Computed values

one S atom on free-standing monolayer h-BN with a divacancy / HSE06-D3(BJ) on r2SCAN+rVV10 geometries (remark: r2SCAN+rVV10 missed the one such barrier measured; bonds of the sheet break open; the top is no saddle, but the path's highest minimum; only between two bound sites, not for getting free; leaving the opening costs more; partly strain, at r2SCAN+rVV10's lattice constant) / ΔE‡ for passage through the sheet (from the landing site): 0.00 eV
the gas-phase dissociation ZnMe(OCH2CF3) → ZnMe + OCH2CF3 / PBE0-D3(BJ)//ωB97X-D3(BJ) (remark: not checked against measurements) / BDE(0 K): 3.78 eV
Te substituting for Cu at the Σ5 (310)[001] symmetric tilt grain boundary in fcc Cu, one Te atom per 0.20 nm² of boundary, pulled along its normal at 0 K with the lateral lattice held, 40-site bicrystal 3.6 Å across at its narrowest with boundaries 12 Å apart, strain counted from the clean bicrystal's length, tension positive / RPBE (remark: not fully relaxed) / normal component of stress at 15.75% extension: 6.1 GPa / normal component of stress at 16.5% extension: 6.2 GPa / normal component of stress at 18% extension: 5.9 GPa
MgO (magnesia) (Fm-3m), C_Mg center, q = +2, C relaxed off-site, no electron–phonon scattering, defect density 1e20 cm⁻³ / PBEsol (partly with r2SCAN force constants) + T-matrix and Boltzmann transport (remark: the same calculation in r2SCAN missed its lab check on dopants that give free carriers; the defect's scattering is probably a little low) / average inverse relaxation time for phonon-defect scattering at 2 THz: 4.9 ns⁻¹ / average inverse relaxation time for phonon-defect scattering at 3 THz: 20 ns⁻¹ / average inverse relaxation time for phonon-defect scattering at 4 THz: 48 ns⁻¹ / average inverse relaxation time for phonon-defect scattering at 6 THz: 230 ns⁻¹ / average inverse relaxation time for phonon-defect scattering at 8 THz: 250 ns⁻¹ / average inverse relaxation time for phonon-defect scattering at 12 THz: 280 ns⁻¹
Sn + Pb system (two neutral atoms in free space), lowest-energy electronic solution found, vs. two non-interacting atoms / scalar-relativistic MP2 (remark: not checked against measurements; lacks spin-orbit coupling, which matters here) / pair interaction energy at an interatomic distance of 1.2 Å: 144.9 eV / pair interaction energy at an interatomic distance of 1.3 Å: 92.82 eV / pair interaction energy at an interatomic distance of 1.4 Å: 59.62 eV / pair interaction energy at an interatomic distance of 1.5 Å: 38.23 eV / pair interaction energy at an interatomic distance of 1.6 Å: 24.31 eV / pair interaction energy at an interatomic distance of 1.8 Å: 9.085 eV
amorphous phase of In-Ga-Zn-O with 3:1:1 cation stoichiometry, Ga atom (bonded to 4 O; 3.33 Å from the defect) at an O vacancy holding one H (charge -1; as H on metal; the missing O was bonded to 2 In and 2 Zn; nearest metals Zn at 2.0 Å, In at 2.3 Å, In at 2.4 Å, Ga at 2.5 Å and Zn at 2.6 Å) / LAK on r2SCAN geometries (remark: such values missed their lab check; a learned potential made the glass; it may ionize in a larger cell; metals trap two of the electrons, and in HSE06 such forms are almost never as stable as charge +1) / ⁷¹Ga quadrupole coupling constant (C_Q): -16.2 MHz
NH2- and NH-covered beta-phase Si3N4(0001) (6.0 and 6.0 per nm², respectively), O atom (bonded to N and Si of the surface) of reacted atomic O (turned into H2NO (with NH2 from the slab, on Si)), adsorbed at an areal density of 0.67/nm² / HSE06 ΔSCF on r2SCAN+rVV10 geometries (remark: not checked against measurements; other products may be lower) / XPS chemical shift of O 1s vs. O bonded to 2 H in H2O(g): -3.53 eV
a-InZnO_x (In:Zn = 5:1) / DFT (r2SCAN) (remark: a learned potential made the glass) / fraction of zinc atoms in 4-fold coordination: 70 % / fraction of zinc atoms in 5-fold coordination: 30 %